compound & symmetry & theory & result \\
\hline
Ni1 Sc6 Se2 & P$\bar{6}$2m & r2SCAN meta-GGA & imaginary part of the interband dielectric function at 3 eV 11; imaginary part of the interband dielectric function at 5 eV 7.2 \\
Al1 Sn3 Sr1 & C2/m & r2SCAN meta-GGA & imaginary part of the interband dielectric function at 0.5 eV 90; imaginary part of the interband dielectric function at 0.75 eV 60; imaginary part of the interband dielectric function at 1 eV 47; imaginary part of the interband dielectric function at 1.25 eV 34; imaginary part of the interband dielectric function at 1.5 eV 27; imaginary part of the interband dielectric function at 2 eV 23 \\
La2ZnGa10 & I4/mmm & r2SCAN meta-GGA & imaginary part of the interband dielectric function at 3 eV 19; imaginary part of the interband dielectric function at 5 eV 6.5 \\
Ru2WAl & P4/mmm & r2SCAN meta-GGA & imaginary part of the interband dielectric function at 3 eV 22; imaginary part of the interband dielectric function at 5 eV 14 \\
Ag1 Au1 Se1 & P2$_1$ & r²SCAN+rVV10 & imaginary part of the interband dielectric function at 0.5 eV 4.8; imaginary part of the interband dielectric function at 0.75 eV 4.6; imaginary part of the interband dielectric function at 1 eV 4.6; imaginary part of the interband dielectric function at 1.25 eV 6.8; imaginary part of the interband dielectric function at 1.5 eV 7.6; imaginary part of the interband dielectric function at 2 eV 6.5 \\
Hf4 In1 N3 & P6$_3$/mmc & r2SCAN meta-GGA & imaginary part of the interband dielectric function at 0.5 eV 53; imaginary part of the interband dielectric function at 0.75 eV 44; imaginary part of the interband dielectric function at 1 eV 51; imaginary part of the interband dielectric function at 1.25 eV 49; imaginary part of the interband dielectric function at 1.5 eV 37; imaginary part of the interband dielectric function at 2 eV 24 \\
LaRuGa3 & Pm-3m & r2SCAN meta-GGA & imaginary part of the interband dielectric function at 0.5 eV 56; imaginary part of the interband dielectric function at 0.75 eV 35; imaginary part of the interband dielectric function at 1 eV 32; imaginary part of the interband dielectric function at 1.25 eV 33; imaginary part of the interband dielectric function at 1.5 eV 25; imaginary part of the interband dielectric function at 2 eV 22 \\
Cu4 Ti3 & I4/mmm & r2SCAN meta-GGA & imaginary part of the interband dielectric function at 3 eV 13; imaginary part of the interband dielectric function at 5 eV 9.7 \\
B2 La1 N3 Ni2 Y2 & I4/mmm & r2SCAN meta-GGA & imaginary part of the interband dielectric function at 3 eV 8.3; imaginary part of the interband dielectric function at 5 eV 5.2 \\
Ba1 Cu1 Ga1 Ge2 & I$\bar{4}$m2 & r2SCAN meta-GGA & imaginary part of the interband dielectric function at 3 eV 15; imaginary part of the interband dielectric function at 5 eV 8.3 \\
Sr2Au3In4Ga & P-4m2 & r2SCAN meta-GGA & imaginary part of the interband dielectric function at 0.5 eV 68; imaginary part of the interband dielectric function at 0.75 eV 31; imaginary part of the interband dielectric function at 1 eV 27; imaginary part of the interband dielectric function at 1.25 eV 27; imaginary part of the interband dielectric function at 1.5 eV 26; imaginary part of the interband dielectric function at 2 eV 14 \\
Heusler Ru$_2$TiAl & Fm$\bar{3}$m & r2SCAN meta-GGA & imaginary part of the interband dielectric function at 3 eV 26; imaginary part of the interband dielectric function at 5 eV 11 \\
As1 O1 Ru1 Sm1 & P4/nmm & r2SCAN meta-GGA & imaginary part of the interband dielectric function at 0.5 eV 2.4; imaginary part of the interband dielectric function at 0.75 eV 4.6; imaginary part of the interband dielectric function at 1 eV 4.6; imaginary part of the interband dielectric function at 1.25 eV 4.7; imaginary part of the interband dielectric function at 1.5 eV 4.1; imaginary part of the interband dielectric function at 2 eV 15 \\
La3 Pd2 Ru1 & Cmmm & r2SCAN meta-GGA & imaginary part of the interband dielectric function at 0.5 eV 51; imaginary part of the interband dielectric function at 0.75 eV 43; imaginary part of the interband dielectric function at 1 eV 33; imaginary part of the interband dielectric function at 1.25 eV 27; imaginary part of the interband dielectric function at 1.5 eV 25; imaginary part of the interband dielectric function at 2 eV 24 \\
Mg4ZnGa2 & R-3m & r2SCAN meta-GGA & imaginary part of the interband dielectric function at 0.5 eV 47; imaginary part of the interband dielectric function at 0.75 eV 14; imaginary part of the interband dielectric function at 1 eV 19; imaginary part of the interband dielectric function at 1.25 eV 27; imaginary part of the interband dielectric function at 1.5 eV 30; imaginary part of the interband dielectric function at 2 eV 43 \\
Al3 Pt1 Y1 & P2$_1$/m & r2SCAN meta-GGA & imaginary part of the interband dielectric function at 0.5 eV 42; imaginary part of the interband dielectric function at 0.75 eV 34; imaginary part of the interband dielectric function at 1 eV 32; imaginary part of the interband dielectric function at 1.25 eV 26; imaginary part of the interband dielectric function at 1.5 eV 23; imaginary part of the interband dielectric function at 2 eV 21 \\
Al3 Zn1 & Cmmm & r2SCAN meta-GGA & imaginary part of the interband dielectric function at 0.5 eV 281; imaginary part of the interband dielectric function at 0.75 eV 108; imaginary part of the interband dielectric function at 1 eV 43; imaginary part of the interband dielectric function at 1.25 eV 24; imaginary part of the interband dielectric function at 1.5 eV 20; imaginary part of the interband dielectric function at 2 eV 35 \\
Mg1 Pd2 Sb1 & Fm$\bar{3}$m & r2SCAN meta-GGA & imaginary part of the interband dielectric function at 3 eV 14; imaginary part of the interband dielectric function at 5 eV 6.0 \\
Ir1 Sb1 V6 & Pm$\bar{3}$ & r2SCAN meta-GGA & imaginary part of the interband dielectric function at 3 eV 19; imaginary part of the interband dielectric function at 5 eV 10 \\
Mg3Mo2Al18 & Fd-3m & r2SCAN meta-GGA & imaginary part of the interband dielectric function at 0.5 eV 109; imaginary part of the interband dielectric function at 0.75 eV 70; imaginary part of the interband dielectric function at 1 eV 52; imaginary part of the interband dielectric function at 1.25 eV 58; imaginary part of the interband dielectric function at 1.5 eV 51; imaginary part of the interband dielectric function at 2 eV 38 \\
Zr3CBi & Cmcm & r2SCAN meta-GGA & imaginary part of the interband dielectric function at 0.5 eV 46; imaginary part of the interband dielectric function at 0.75 eV 36; imaginary part of the interband dielectric function at 1 eV 28; imaginary part of the interband dielectric function at 1.25 eV 24; imaginary part of the interband dielectric function at 1.5 eV 23; imaginary part of the interband dielectric function at 2 eV 16 \\
Fe2 Ir1 Zn1 & P4/mmm & r2SCAN meta-GGA & imaginary part of the interband dielectric function at 0.5 eV 39; imaginary part of the interband dielectric function at 0.75 eV 32; imaginary part of the interband dielectric function at 1 eV 34; imaginary part of the interband dielectric function at 1.25 eV 36; imaginary part of the interband dielectric function at 1.5 eV 33; imaginary part of the interband dielectric function at 2 eV 27 \\
Mn1 Pt2 & Cmcm & r2SCAN meta-GGA & imaginary part of the interband dielectric function at 0.5 eV 83; imaginary part of the interband dielectric function at 0.75 eV 51; imaginary part of the interband dielectric function at 1 eV 42; imaginary part of the interband dielectric function at 1.25 eV 35; imaginary part of the interband dielectric function at 1.5 eV 32; imaginary part of the interband dielectric function at 2 eV 31 \\
Ag5 La1 Y4 & P4/mmm & r2SCAN meta-GGA & imaginary part of the interband dielectric function at 0.5 eV 60; imaginary part of the interband dielectric function at 0.75 eV 47; imaginary part of the interband dielectric function at 1 eV 28; imaginary part of the interband dielectric function at 1.25 eV 12; imaginary part of the interband dielectric function at 1.5 eV 8.4; imaginary part of the interband dielectric function at 2 eV 6.8 \\
Co6 Ga1 V1 & P4/mmm & r2SCAN meta-GGA & imaginary part of the interband dielectric function at 0.5 eV 60; imaginary part of the interband dielectric function at 0.75 eV 55; imaginary part of the interband dielectric function at 1 eV 65; imaginary part of the interband dielectric function at 1.25 eV 47; imaginary part of the interband dielectric function at 1.5 eV 42; imaginary part of the interband dielectric function at 2 eV 36 \\
C1 Sc6 Se5 & C2/m & r2SCAN meta-GGA & imaginary part of the interband dielectric function at 0.5 eV 25; imaginary part of the interband dielectric function at 0.75 eV 8.2; imaginary part of the interband dielectric function at 1 eV 13; imaginary part of the interband dielectric function at 1.25 eV 11; imaginary part of the interband dielectric function at 1.5 eV 6.7; imaginary part of the interband dielectric function at 2 eV 4.0 \\
Ca2Pt3AuZn4 & P-4m2 & r2SCAN meta-GGA & imaginary part of the interband dielectric function at 0.5 eV 67; imaginary part of the interband dielectric function at 0.75 eV 65; imaginary part of the interband dielectric function at 1 eV 45; imaginary part of the interband dielectric function at 1.25 eV 28; imaginary part of the interband dielectric function at 1.5 eV 21; imaginary part of the interband dielectric function at 2 eV 17 \\
Zr2FeIr & Fm-3m & r2SCAN meta-GGA & imaginary part of the interband dielectric function at 3 eV 16; imaginary part of the interband dielectric function at 5 eV 15 \\
V4N3 & I4/mmm & r2SCAN meta-GGA & imaginary part of the interband dielectric function at 0.5 eV 50; imaginary part of the interband dielectric function at 0.75 eV 46; imaginary part of the interband dielectric function at 1 eV 45; imaginary part of the interband dielectric function at 1.25 eV 44; imaginary part of the interband dielectric function at 1.5 eV 41; imaginary part of the interband dielectric function at 2 eV 27 \\
Cu8 Mg1 Zn2 & Immm & r2SCAN meta-GGA & imaginary part of the interband dielectric function at 3 eV 5.9; imaginary part of the interband dielectric function at 5 eV 5.7 \\
Ca4AgZn3 & Pmm2 & r2SCAN meta-GGA & imaginary part of the interband dielectric function at 0.5 eV 77; imaginary part of the interband dielectric function at 0.75 eV 39; imaginary part of the interband dielectric function at 1 eV 22; imaginary part of the interband dielectric function at 1.25 eV 18; imaginary part of the interband dielectric function at 1.5 eV 14; imaginary part of the interband dielectric function at 2 eV 6.6 \\
Cu1 In1 La1 Mg1 & F$\bar{4}$3m & r2SCAN meta-GGA & imaginary part of the interband dielectric function at 0.5 eV 7.0; imaginary part of the interband dielectric function at 0.75 eV 15; imaginary part of the interband dielectric function at 1 eV 25; imaginary part of the interband dielectric function at 1.25 eV 26; imaginary part of the interband dielectric function at 1.5 eV 29; imaginary part of the interband dielectric function at 2 eV 20 \\